{"formula": "Ni3Zn2Al2", "sg": "R-3m", "xc": "DFT-r2SCAN", "bare Drude plasma energy [eV]": 5.85, "minimum Drude plasma frequency over polarization directions [eV]": 5.27, "lowest plasmon energy [eV]": 16.51, "−ε1/ε2 at 633 nm": 0.87, "solar energy absorption of an opaque layer [%]": 35, "daylight transmission at 10 nm thickness [%]": 37}
{"formula": "FeRhPt", "sg": "Cmcm", "xc": "DFT-r2SCAN", "bare Drude plasma energy [eV]": 4.72, "minimum Drude plasma frequency over polarization directions [eV]": 3.75, "−ε1/ε2 at 633 nm": 0.30, "solar energy absorption of an opaque layer [%]": 32, "daylight transmission at 10 nm thickness [%]": 12, "width of the energy range where the principal components of Re ε differ in sign [eV]": 0.00}
{"formula": "Ta4Nb4Tc", "sg": "I4/mmm", "xc": "DFT-r2SCAN", "bare Drude plasma energy [eV]": 6.07, "minimum Drude plasma frequency over polarization directions [eV]": 5.19, "lowest plasmon energy [eV]": 14.12, "solar energy absorption of an opaque layer [%]": 34, "daylight transmission at 10 nm thickness [%]": 21, "width of the energy range where the principal components of Re ε differ in sign [eV]": 0.00}
{"formula": "YPt2ZnAl intermetallic", "sg": "I-4m2", "xc": "DFT-r2SCAN", "bare Drude plasma energy [eV]": 5.77, "minimum Drude plasma frequency over polarization directions [eV]": 5.04, "lowest plasmon energy [eV]": 13.46, "−ε1/ε2 at 633 nm": 0.96, "solar energy absorption of an opaque layer [%]": 32, "daylight transmission at 10 nm thickness [%]": 43}
{"formula": "CeZn2 intermetallic", "sg": "Imma", "xc": "DFT-r2SCAN", "bare Drude plasma energy [eV]": 2.68, "minimum Drude plasma frequency over polarization directions [eV]": 2.57, "lowest plasmon energy [eV]": 13.07, "−ε1/ε2 at 633 nm": 0.36, "solar energy absorption of an opaque layer [%]": 39, "daylight transmission at 10 nm thickness [%]": 26}
{"formula": "CaAg2Sn intermetallic", "sg": "Pmmn", "xc": "DFT-r2SCAN", "bare Drude plasma energy [eV]": 3.11, "minimum Drude plasma frequency over polarization directions [eV]": 2.76, "lowest plasmon energy [eV]": 11.01, "−ε1/ε2 at 633 nm": 0.36, "solar energy absorption of an opaque layer [%]": 40, "daylight transmission at 10 nm thickness [%]": 21}
{"formula": "Pd12AuIn3", "sg": "P4/mmm", "xc": "DFT-r2SCAN", "bare Drude plasma energy [eV]": 4.05, "minimum Drude plasma frequency over polarization directions [eV]": 3.69, "−ε1/ε2 at 633 nm": 0.42, "solar energy absorption of an opaque layer [%]": 34, "daylight transmission at 10 nm thickness [%]": 26, "width of the energy range where the principal components of Re ε differ in sign [eV]": 0.00}
{"formula": "MgCuAg2 intermetallic", "sg": "I-4m2", "xc": "DFT-r2SCAN", "bare Drude plasma energy [eV]": 8.71, "minimum Drude plasma frequency over polarization directions [eV]": 8.62, "lowest plasmon energy [eV]": 7.91, "−ε1/ε2 at 633 nm": 6.8, "solar energy absorption of an opaque layer [%]": 15, "daylight transmission at 10 nm thickness [%]": 61}
{"formula": "BaAg2Sn2 intermetallic", "sg": "P4/nmm", "xc": "DFT-r2SCAN", "bare Drude plasma energy [eV]": 4.97, "minimum Drude plasma frequency over polarization directions [eV]": 3.82, "lowest plasmon energy [eV]": 10.72, "−ε1/ε2 at 633 nm": 0.61, "solar energy absorption of an opaque layer [%]": 39, "daylight transmission at 10 nm thickness [%]": 48}
{"formula": "molybdenum nickel silicide MoNiSi", "sg": "Pnma", "xc": "DFT-r2SCAN", "bare Drude plasma energy [eV]": 2.17, "minimum Drude plasma frequency over polarization directions [eV]": 1.66, "lowest plasmon energy [eV]": 22.55, "solar energy absorption of an opaque layer [%]": 45, "daylight transmission at 10 nm thickness [%]": 21, "width of the energy range where the principal components of Re ε differ in sign [eV]": 0.00}
{"formula": "TiSiTe", "sg": "P4/nmm", "xc": "r2SCAN+rVV10", "bare Drude plasma energy [eV]": 3.24, "minimum Drude plasma frequency over polarization directions [eV]": 1.24, "lowest plasmon energy [eV]": 18.27, "solar energy absorption of an opaque layer [%]": 54, "daylight transmission at 10 nm thickness [%]": 30, "width of the energy range where the principal components of Re ε differ in sign [eV]": 0.15}
{"formula": "Pd6CuAl2 intermetallic", "sg": "P4_2/mnm", "xc": "DFT-r2SCAN", "bare Drude plasma energy [eV]": 5.48, "minimum Drude plasma frequency over polarization directions [eV]": 5.25, "−ε1/ε2 at 633 nm": 0.43, "solar energy absorption of an opaque layer [%]": 34, "daylight transmission at 10 nm thickness [%]": 27, "width of the energy range where the principal components of Re ε differ in sign [eV]": 0.00}
{"formula": "zirconium iron silicide ZrFeSi", "sg": "P4/nmm", "xc": "DFT-r2SCAN", "bare Drude plasma energy [eV]": 3.55, "minimum Drude plasma frequency over polarization directions [eV]": 3.37, "lowest plasmon energy [eV]": 18.04, "−ε1/ε2 at 633 nm": 0.01, "solar energy absorption of an opaque layer [%]": 46, "daylight transmission at 10 nm thickness [%]": 29}
{"formula": "strontium chromium phosphide SrCr2P2", "sg": "I4/mmm", "xc": "DFT-r2SCAN", "bare Drude plasma energy [eV]": 3.30, "minimum Drude plasma frequency over polarization directions [eV]": 1.82, "lowest plasmon energy [eV]": 16.29, "solar energy absorption of an opaque layer [%]": 58, "daylight transmission at 10 nm thickness [%]": 44, "width of the energy range where the principal components of Re ε differ in sign [eV]": 0.00}
{"formula": "Ta3Mn intermetallic", "sg": "P4/mmm", "xc": "DFT-r2SCAN", "bare Drude plasma energy [eV]": 6.17, "minimum Drude plasma frequency over polarization directions [eV]": 4.80, "lowest plasmon energy [eV]": 22.12, "solar energy absorption of an opaque layer [%]": 39, "daylight transmission at 10 nm thickness [%]": 19, "width of the energy range where the principal components of Re ε differ in sign [eV]": 0.00}
{"formula": "Rh2FeIn intermetallic", "sg": "P4/mmm", "xc": "DFT-r2SCAN", "bare Drude plasma energy [eV]": 2.86, "minimum Drude plasma frequency over polarization directions [eV]": 2.70, "lowest plasmon energy [eV]": 16.65, "solar energy absorption of an opaque layer [%]": 42, "daylight transmission at 10 nm thickness [%]": 14, "width of the energy range where the principal components of Re ε differ in sign [eV]": 0.00}
{"formula": "MgNi2Sn2 intermetallic", "sg": "Pmmn", "xc": "DFT-r2SCAN", "bare Drude plasma energy [eV]": 5.19, "minimum Drude plasma frequency over polarization directions [eV]": 3.77, "lowest plasmon energy [eV]": 14.73, "−ε1/ε2 at 633 nm": 0.19, "solar energy absorption of an opaque layer [%]": 42, "daylight transmission at 10 nm thickness [%]": 29}
{"formula": "MoPt5Zn4 intermetallic", "sg": "P4/mmm", "xc": "DFT-r2SCAN", "bare Drude plasma energy [eV]": 5.75, "minimum Drude plasma frequency over polarization directions [eV]": 5.04, "−ε1/ε2 at 633 nm": 0.45, "solar energy absorption of an opaque layer [%]": 34, "daylight transmission at 10 nm thickness [%]": 24, "width of the energy range where the principal components of Re ε differ in sign [eV]": 0.00}
{"formula": "Y6PtAs2Te3", "sg": "C2/m", "xc": "r2SCAN+rVV10", "bare Drude plasma energy [eV]": 2.43, "minimum Drude plasma frequency over polarization directions [eV]": 1.89, "lowest plasmon energy [eV]": 15.54, "solar energy absorption of an opaque layer [%]": 63, "daylight transmission at 10 nm thickness [%]": 57, "width of the energy range where the principal components of Re ε differ in sign [eV]": 0.00}
{"formula": "Mg3Cu8Ag intermetallic", "sg": "P3m1", "xc": "DFT-r2SCAN", "bare Drude plasma energy [eV]": 6.36, "minimum Drude plasma frequency over polarization directions [eV]": 6.17, "lowest plasmon energy [eV]": 10.06, "−ε1/ε2 at 633 nm": 1.8, "solar energy absorption of an opaque layer [%]": 18, "daylight transmission at 10 nm thickness [%]": 36}
{"formula": "SrPdCuP2", "sg": "I-4m2", "xc": "DFT-r2SCAN", "bare Drude plasma energy [eV]": 4.36, "minimum Drude plasma frequency over polarization directions [eV]": 4.29, "lowest plasmon energy [eV]": 15.83, "−ε1/ε2 at 633 nm": 0.01, "solar energy absorption of an opaque layer [%]": 54, "daylight transmission at 10 nm thickness [%]": 40}
{"formula": "Ti3Mn2Ir intermetallic", "sg": "P4/mmm", "xc": "DFT-r2SCAN", "bare Drude plasma energy [eV]": 4.07, "minimum Drude plasma frequency over polarization directions [eV]": 3.46, "lowest plasmon energy [eV]": 14.83, "solar energy absorption of an opaque layer [%]": 43, "daylight transmission at 10 nm thickness [%]": 16, "width of the energy range where the principal components of Re ε differ in sign [eV]": 0.00}
{"formula": "scandium vanadium boride ScVB4", "sg": "P6/mmm", "xc": "DFT-r2SCAN", "bare Drude plasma energy [eV]": 3.86, "minimum Drude plasma frequency over polarization directions [eV]": 2.85, "lowest plasmon energy [eV]": 22.33, "−ε1/ε2 at 633 nm": 0.02, "solar energy absorption of an opaque layer [%]": 43, "daylight transmission at 10 nm thickness [%]": 22}
{"formula": "lanthanum rhodium zinc germanide La2Rh3ZnGe4", "sg": "P-4m2", "xc": "DFT-r2SCAN", "bare Drude plasma energy [eV]": 3.99, "minimum Drude plasma frequency over polarization directions [eV]": 2.41, "lowest plasmon energy [eV]": 14.98, "−ε1/ε2 at 633 nm": 0.23, "solar energy absorption of an opaque layer [%]": 41, "daylight transmission at 10 nm thickness [%]": 37}